First-principles data

Compound	Symmetry	Case	Theory	Remark	Isotropic hyperfine coupling constant of ⁶⁷Zn [MHz]	Axial component (A∥ − A_iso)/2 of the ⁶⁷Zn hyperfine tensor [MHz]
wurtzite ZnO	P63mc	Ag on Zn's site next to Li on Zn's site, charge 0, spin 1, about Cs symmetry, nucleus: Zn with 4 O at 1.92 to 2.01 Å, 3.34 Å from the atom with the most spin, mean of 2 alike	DD-PBE0 on HSE06 geometries	the isotropic part lacks core polarization	-4.86	-0.59
wurtzite AlN	P63mc	Ti on Al's site next to Zn on Al's site, charge +1, spin 1/2, about Cs symmetry, nucleus: Zn with 4 N at 1.95 to 2.21 Å, part of the defect, 2.21 Å from the atom with the most spin	r2SCAN on HSE06 geometries	the isotropic part lacks core polarization	-49.0	8.76
α-Al2O3	-	zinc–chlorine complex (Zn_Al–Cl_O), charge +1, spin 1/2, about C1 symmetry, nucleus: Zn with 3 O at 1.84 to 1.90 Å and 1 Cl at 2.41 Å, part of the defect, 2.77 Å from the atom with the most spin	r2SCAN on HSE06 geometries	the isotropic part lacks core polarization	-2.92	0.85